scalar-relativistic r2SCAN predicts that a pair of neutral Pd and Ir atoms in vacuum (lowest electronic state found, head-on collision, by centre-of-mass energy) (remark: not checked against measurements; lacks spin-orbit coupling, which matters here) has a distance of closest approach at 1 eV of 1.861 angstrom, a distance of closest approach at 3 eV of 1.784 angstrom, a distance of closest approach at 10 eV of 1.631 angstrom, a distance of closest approach at 30 eV of 1.437 angstrom and a distance of closest approach at 100 eV of 1.193 angstrom.

scalar-relativistic r2SCAN predicts that a pair of neutral Be and F atoms in vacuum (lowest electronic state found, head-on collision, by centre-of-mass energy) (remark: not checked against measurements) has a distance of closest approach at 1 eV of 0.960 angstrom, a distance of closest approach at 3 eV of 0.928 angstrom, a distance of closest approach at 10 eV of 0.848 angstrom, a distance of closest approach at 30 eV of 0.723 angstrom, a distance of closest approach at 100 eV of 0.536 angstrom and a distance of closest approach at 300 eV of 0.3343 angstrom.

scalar-relativistic LDA gives a pair of neutral K and Xe atoms in vacuum (lowest electronic state found, head-on collision, by centre-of-mass energy) (remark: not checked against measurements) a distance of closest approach at 1 eV of 2.603 angstrom, a distance of closest approach at 3 eV of 2.291 angstrom, a distance of closest approach at 10 eV of 1.919 angstrom, a distance of closest approach at 30 eV of 1.560 angstrom, a distance of closest approach at 100 eV of 1.183 angstrom and a distance of closest approach at 300 eV of 0.875 angstrom.

scalar-relativistic ωB97M-V gives an isolated pair of neutral La and Bi atoms (lowest electronic state found, head-on collision, by centre-of-mass energy) (remark: not checked against measurements) a distance of closest approach at 300 eV of 1.066 angstrom, a distance of closest approach at 1000 eV of 0.796 angstrom and a distance of closest approach at 3000 eV of 0.584 angstrom.

scalar-relativistic PBE0 predicts that a pair of neutral Ga and Os atoms in vacuum (lowest electronic state found, head-on collision, by centre-of-mass energy) (remark: not checked against measurements; lacks spin-orbit coupling, which matters here) has a distance of closest approach at 1 eV of 1.840 angstrom, a distance of closest approach at 3 eV of 1.755 angstrom, a distance of closest approach at 10 eV of 1.595 angstrom, a distance of closest approach at 30 eV of 1.383 angstrom and a distance of closest approach at 100 eV of 1.117 angstrom.

scalar-relativistic Hartree-Fock predicts that a pair of neutral H and O atoms in vacuum (lowest electronic state found, head-on collision, by centre-of-mass energy) (remark: not checked against measurements) has a distance of closest approach at 1000 eV of 0.0766 angstrom.

scalar-relativistic r2SCAN predicts that a pair of neutral Kr and Nb atoms in vacuum (lowest electronic state found, head-on collision, by centre-of-mass energy) (remark: not checked against measurements) has a distance of closest approach at 1000 eV of 0.637 angstrom and a distance of closest approach at 3000 eV of 0.4577 angstrom.

scalar-relativistic CCSD(T) gives an isolated pair of neutral Ag and Re atoms (lowest electronic state found, head-on collision, by centre-of-mass energy) (remark: not checked against measurements; lacks spin-orbit coupling, which matters here) a distance of closest approach at 1 eV of 2.147 angstrom, a distance of closest approach at 3 eV of 1.995 angstrom, a distance of closest approach at 10 eV of 1.758 angstrom, a distance of closest approach at 30 eV of 1.492 angstrom and a distance of closest approach at 100 eV of 1.207 angstrom.